Computed values

## Si(110) covered with hydrogen except at the reacting site, band of the Si-H stretch of SiH bonded to three Si (2 modes per cell) beside the reacting site before the step SiH2Cl2(g) → SiH2Cl* + Cl* (at two bonded surface atoms (bare Ge and bare Ge)), cell area 1.3 nm²
r2SCAN+rVV10 results
average length of the bonds undergoing the stretching vibration: 1.496 Å
Cartesian interatomic force constant along the bond: 15.7 eV/Å²

## alpha-Al2O3 (R-3c), Ca on Al's site next to a vacancy of O, charge 0, spin 1/2, about C1 symmetry, nucleus: O with 4 Al at 1.85 to 1.98 Å, 1.96 Å from the atom with the most spin
DD-PBE0 on HSE06 geometries results
isotropic part of the ¹⁷O hyperfine tensor: -49.1 MHz
A_dip(¹⁷O) (A∥ = A_iso + 2A_dip): -7.04 MHz
CQ(¹⁷O): 2.63 MHz
net spin within the atom's Voronoi cell: 0.048 electrons

## reaction Ir(C2H4)2(Cp)* + O* → Ir(cyclo[CCHCHCHCH])(C2H4)2* + OH* on Ir(111) precovered with 7.4 O per nm², surface cell area 1.61 nm²
rev-vdW-DF2 results
d(C–H) at the transition state for the bond being cleaved: 1.34 Å
r(H···O) of the newly forming bond in the transition structure: 1.44 Å
ν_imag of the transition state (magnitude, slab frozen): 955 cm⁻¹
net Bader charge on the adsorbate in the activated complex: -0.23 e
ZPVE correction to the forward barrier height: -0.14 eV

## beta-SiC, Co dopant on a Si site, 3C polytype, charge -1, spin 2, about D2d symmetry, nucleus: C with 4 Si at 1.88 to 1.89 Å, 3.61 Å from the atom with the most spin, mean of 8 alike
DD-PBE0 on HSE06 geometries results
isotropic ¹³C hyperfine coupling constant: -0.31 MHz
axial component b of the carbon-13 hyperfine tensor (A∥ = a + 2b): 0.27 MHz
net spin within the atom's Voronoi cell: 0.003 electrons

## interstitial H beneath the mixed Si/Ti-terminated (131) surface of C54 TiSi2, axes a < b < c, the most weakly bound atom of an adsorbed layer of 9.5 H atoms/nm² (7 per cell), with the others left on the surface, most stable site 2.15 to 4.3 Å deep
rev-vdW-DF2 results
H vibrational frequency (lowest of three modes, frozen lattice): 614 cm⁻¹
frequency ν of the second stiffest of the three localized H modes with the host held fixed: 1059 cm⁻¹
largest of the three hydrogen vibration frequencies in the rigid-lattice approximation: 1429 cm⁻¹

## bixbyite Sc2O3, Zr–Zr complex (Zr_Sc–Zr_Sc), charge -2, on the Sc site with 6 O at 2.08 to 2.16 Å, atom: Zr with 6 O at 2.04 to 2.46 Å, part of the defect
PBEsol ΔSCF on r2SCAN geometries results
remark: such values missed their lab check, which had only other elements; less sure, as charge may have moved towards the hole
Zr 3d XPS chemical shift vs. Zr on the Sc site (q = +1): -2.66 eV

## Ru (P63/mmc, no. 194), ordered alloy with Zn substituting for 1 of 16 Ru atoms, electrically neutral P-6m2 cell of Ru15Zn, tensile test along [0001], fully relaxed apart from the imposed strain
r²SCAN results
remark: run without spin, though a magnetic state lies lower at the highest stress
stored elastic energy at 15% elongation: 282.7 meV per atom
stored elastic energy at 17.5% elongation: 343.6 meV per atom

## wurtzite AlN (P63mc), Ga on Al's site next to Li on Al's site, charge -1, spin 1/2, about Cs symmetry
DD-PBE0 on HSE06 geometries results
integrated spin density summed over all Al sites: 0.00 electrons
integrated spin density summed over all Ga sites: -0.01 electrons
integrated spin density summed over all Li sites: 0.02 electrons
integrated spin density summed over all N sites: 0.99 electrons

## Mo(110) (clean), band of the skeletal bend at CH bonded to two C and O (mixed with the rock of CH3 bonded to C; one mode per cell) at the reacting site after the step AlMe2(OiPr) → AlMe(OiPr)* + Me*, cell area 1.1 nm²
rev-vdW-DF2 results
remark: such values missed their lab check in r2SCAN+rVV10; the product may have lower forms
wave number (harmonic): 371 cm⁻¹

## gaseous Ru(PhEt)(cod), name: (1,5-cyclooctadiene)(ethylbenzene)ruthenium
G0W0@ωB97X-D3(BJ)//ωB97X-D3(BJ) results
remark: not checked against measurements
IE of occupied level 1, numbered from the top with degenerate levels merged: 6.7 eV
IE of occupied level 2, numbered from the top with degenerate levels merged: 6.8 eV
IE of occupied level 3, numbered from the top with degenerate levels merged: 7.3 eV
IE of occupied level 4, numbered from the top with degenerate levels merged: 7.8 eV
IE of occupied level 5, numbered from the top with degenerate levels merged: 8.7 eV
IE of occupied level 6, numbered from the top with degenerate levels merged: 10.2 eV

## wurtzite CdSe, space group P6₃mc (No. 186), doped with Ga at 2.78% of the Cd sites (4.9×10^20 cm^-3), non-SOC calculation, ordered array of charge-neutral dopants, undoped r2SCAN+rVV10 cell parameters
LAK on r2SCAN geometries results
remark: the same calculation in HSE06 missed its lab check
rigid-band blue shift of the absorption edge of the undoped host at the same electron density: 1.159 eV
rigid-band electron optical effective mass of the undoped host at equal carrier density: 0.337 mₑ
bare plasma frequency ωp of the pristine host under rigid-band n-type doping to the same carrier density: 1.41 eV

## HNMe2 adsorbed on α-quartz SiO2(10-10) with 7.6 vicinal silanols per nm², molecularly adsorbed at 0.76 per nm²
RPBE-D3//r2SCAN+rVV10 results
remark: the same calculation in r2SCAN+rVV10 missed its lab check; at best metastable, as a reacted form is lower in r2SCAN+rVV10
adsorption energy (negative if bound): -0.79 eV